DFT results

r²SCAN+rVV10 predicts that the reaction N-W(NtBu)2(NMe2)* + NH3 + NH3 → N-W(NtBu)2(NH2)* + HNMe2 + NH3 (co-reactant's ligand exchange; following N-H* + W(NtBu)2(NMe2)2 → N-W(NtBu)2(NMe2)* + HNMe2; the grafted W is bonded to one NH of the surface) on β-Si3N4(0001) with 6.0 NH2 and 6.0 NH per nm² (1.50 nm² cell) has a computed thin-slab band gap with surface states for the starting surface of 3.52 eV, a computed thin-slab band gap with surface states for the activated complex of 2.92 eV and a computed E_LUMO − E_HOMO of the thin slab after the step (surface states counted, any volatile product removed) of 3.38 eV.

HSE06-D3(BJ)//r²SCAN+rVV10 predicts that the etch step (*O)3SiF + PF5(g) → (*O)2SiF2 + *OPF4 (PF5 breaking the Si-O back bond) on amorphous SiO₂ slab terminated with OH at an areal density of 4.1 nm⁻² (fourfold-coordinated Si, initially 1.58 Å from F and 1.60/1.61/1.63 Å from its O neighbors, 1.60 Å bond dissociates, 1.45 nm² simulation cell) (remark: one patch of a glass that a learned potential made; one site of one small amorphous model; the reference surface relaxed to a lower form; the surface is metastable, as it has a lower form) has a computed electronic band gap of the thin slab prior to the step, with surface states included of 7.36 eV, a slab HOMO energy vs. vacuum before the reaction step of -9.27 eV, a LUMO level of the slab before the etch step (E_vac = 0) of -1.91 eV, a computed electronic band gap of the thin slab in the transition structure, with surface states included of 7.21 eV and a computed electronic band gap of the product-adsorbed thin slab, with surface states included of 7.45 eV.